DFT results

When Ti4AlGe6Si [I-4m2] is calculated with DFT-r2SCAN, the atomic volume is 16 Å3/atom.
We ran DFT-r2SCAN on Pd6SnSb2 [P-62m] and found that its resistivity–mean free path product along the worst axis is 20.0 ×10⁻¹⁶ Ω m².
When tetragonal Mn3NiIr12 [P4/mmm, No. 123] is calculated with DFT-r2SCAN, the electric field gradient V_zz at Ni is 0.87 ×10²¹ V/m², the Ni-site field-gradient asymmetry parameter is 0.00, the magnitude of the Ni quadrupole coupling constant is 3.41 MHz and the highest NQR transition frequency for Ni is 1.70 MHz.
We ran DFT-r2SCAN on monoclinic Fr2KCu2Cl6 [C2/m, No. 12] and found that its T_Curie is 16 K, its mean-field ordering temperature is 35 K, its T_CW is 35 K and its total magnon bandwidth W_mag is 70 meV.
We ran DFT-r2SCAN on tetragonal Sr2Ni4Sb3As [P-4m2, No. 115] and found that its enthalpy of formation is -0.6 eV/atom.
When tetragonal Ca2Pt7GaAs3 [I-4m2, No. 119] is calculated with DFT-r2SCAN, the enthalpy of formation is -0.8 eV/atom.
We ran DFT-r2SCAN on KLi6ZrO6 [R-3m] and found that its spectral width of the indefinite-permittivity range is 0.10 eV and its interband ε_2 averaged over 800–2500 nm is 3.2.
When tetragonal SrScS2F [P4/mmm, No. 123] is calculated with DFT-r2SCAN, the energy above the convex hull is 60 meV per atom, the crystal binding energy relative to isolated atoms is 5.35 eV/atom and the mass per unit volume is 3.46 g/cc.